Measurements on Au1 Mn1 (CsCl type, tetragonally distorted at room temperature, P4/mmm) find an ordered moment of 4.6 μB (for Mn, extrapolated to 0 K). Calculations on cubic Au1 Mn1 in Pm-3m, #221 with MS2 (remark: not the ground state) yield a total density of states (TDOS) at E_F of 0.459 states/eV per atom, an avg. Fermi velocity v_F of 8.486 10⁵ m/s, a spin polarization near E_F of -35.69 % and a maximum spin magnetic moment on a single atom of 4.095 μ_B.